Computed values

Calculations on rock-salt ZrC [Fm-3m] with PBEsol + Boltzmann transport with electron-phonon scattering (remark: the same calculation in r2SCAN missed its lab check) yield a phonon-limited resistivity at 295 K of 15.7 μΩ cm and an electron mean free path at 295 K, as ρλ over the phonon-limited resistivity of 19.3 nm.
With a collision-limit estimate on PBE0-D3(BJ), we obtain for the gas-phase reaction BEtCl2 → BEtCl + Cl (remark: not checked against measurements) a log10 of an upper bound on the high-pressure rate constant in s⁻¹ (200 °C) of -38.1, a log10 of an upper bound on the high-pressure rate constant in s⁻¹ (300 °C) of -28.5 and a log10 of an upper bound on the high-pressure rate constant in s⁻¹ (400 °C) of -21.7.
With RPBE, we obtain for O at the Σ19 (116)[1-10] symmetric tilt grain boundary in bcc Mo (one solute atom per 0.61 nm²) (remark: only its sign in r2SCAN was checked against measurements) a Rice-Wang change in the work of separation per solute atom (negative if embrittling) (solute at its most stable site on either fracture surface) of -1.52 eV.
With r2SCAN + spin-orbit coupling + Boltzmann transport with a constant mean free path, we obtain for ZrBi2 [Pnnm] (DFT-r2SCAN optimised structure, c0 < a0 < b0) (remark: not checked against measurements; without dispersion, so weakly bound layers or chains may lie too far apart) a transverse orbital magnetoresistance Δρ/ρ (averaged over three axes, with field times mean free path at 100 T nm) of 3.3 %, a transverse orbital magnetoresistance Δρ/ρ (averaged over three axes, with field times mean free path at 1000 T nm) of 93 %, a longitudinal orbital magnetoresistance Δρ/ρ (averaged over three axes, with field times mean free path at 100 T nm) of 0.81 % and a longitudinal orbital magnetoresistance Δρ/ρ (averaged over three axes, with field times mean free path at 1000 T nm) of 8.3 %.
With one-shot HSE06 on r2SCAN+rVV10 orbitals and geometries, we obtain for an unsupported 6-cation-layer HfO2 (-111) slab cleaved from the monoclinic P21/c phase (bare, doped with 1 Nb for Hf and 1 N for O per 44 Å² cell, dopants in the middle layers) (remark: not checked against measurements) a solution energy (taking up monoclinic NbON and giving off monoclinic HfO2) of 0.577 eV per Nb.
With one-shot HSE06 on r2SCAN+rVV10 orbitals and geometries, we obtain for a free-standing HfO2 slab (parent phase: polar orthorhombic Pca21, orientation: (001), cation layers: 6) (ε_biaxial = -1.5%, bare slab, polar axis ∥ [001], +/− faces defined by as-cut P) (remark: not checked against measurements; the film left that phase as it relaxed, and what it became depends on the search) an excess energy per surface area (mean of both faces, relative to the equally strained crystal) of 1.345 J/m² and an energy relative to the bulk monoclinic (P21/c) phase without strain of 453.7 meV per cation.
With transition-state theory on r2SCAN+rVV10, we obtain for the reaction [C2H3O2]* + MoO2Cl2 → Cl* + [C2H3O2]MoO2Cl* at a full inhibitor layer of acetic acid (bound by AcOH → C2H3O2* + ½ H2; 5.6 per nm²) on bare TiN(100) (1.78 nm² cell, gas at 10 Pa) (remark: not checked against measurements; from a constrained structure, not a true saddle; in the adsorbed product the ligand only bridges to the surface; with estimated vibrations) a log10 of the reverse rate constant in s⁻¹ (400 °C) of 10.5.
Calculations on gaseous As(iPr)Cl2 (name: dichloro(isopropyl)arsine) with B2GP-PLYP-D3(BJ)//ωB97X-D3(BJ) yield a vertical ionization energy of 9.45 eV.